Calculated properties

H-covered Si(001)-2×1 with rebonded SB steps, reaction SiCl4(g) + H* → SiCl3* + HCl(g) (exchange with a surface group; the two bonds swap partners) at a surface Si atom that is rebonded to a step, 4.73 nm² cell / transition-state theory on HSE06-D3(BJ)//r2SCAN+rVV10 (remark: not checked against measurements; a lower path may exist) / log10[k(800 °C)/s⁻¹], starting from the adsorbed state 4.4 / log10[k(1000 °C)/s⁻¹], starting from the adsorbed state 5.8
H-covered Si(001)-2×1, with its top layer of Ge, reaction H* + H* → H2(g) (recombinative desorption) at the two atoms of one dimer (Ge-H and Ge-H), lateral cell area of 2.36 nm² / transition-state theory on r2SCAN+rVV10 (remark: this method missed its lab check on barriers) / lg(k/s⁻¹) at 400 °C -2.9 / lg(k/s⁻¹) at 600 °C 0.9 / lg(k/s⁻¹) at 800 °C 3.3 / lg(k/s⁻¹) at 1000 °C 5.0
silanol-terminated SiO2(101) in the α-cristobalite structure, αOH = 4.9 OH/nm² (single silanols only), reaction O-Mo(NMe2)3* → O-Mo(NMe2)(NMeCH2)* + HNMe2 (hydrogen transfer between ligands; following O-H* + Mo(NMe2)4 → O-Mo(NMe2)3* + HNMe2; the grafted Mo is bonded to one O of the surface), lateral cell area of 1.63 nm² / transition-state theory on r2SCAN+rVV10 (remark: not checked against measurements; a spin crossing wasn't calculated) / lg(k/s⁻¹) at 100 °C -6.4 / lg(k/s⁻¹) at 200 °C -2.5 / lg(k/s⁻¹) at 300 °C 0.1 / lg(k/s⁻¹) at 400 °C 1.9